[Meep, on PBEsol with the gap of HSE06] BaSrMgMoO6 (F-43m), gap: HSE06, wavelength: 248, period: 100, width: 30, height: 150: WGP extinction ratio at 248 nm = 39.4 dB, TM transmittance of the wire-grid polarizer at 248 nm = 43 %
[Meep, on r2SCAN with the gap of HSE06] rhombohedral CaZrN2 (R-3m): WGP extinction ratio at 248 nm = 17.8 dB, TM transmittance of the wire-grid polarizer at 248 nm = 50 %
[Meep, on r2SCAN with the gap of HSE06] monoclinic LiZnTiVN4 (Pc): WGP extinction ratio at 248 nm = 48.1 dB, TM transmittance of the wire-grid polarizer at 248 nm = 42 %
[Meep, on r2SCAN with the gap of HSE06] Li8Mg3CdSi4Te16 (P-4): WGP extinction ratio at 248 nm = 56.9 dB, TM transmittance of the wire-grid polarizer at 248 nm = 41 %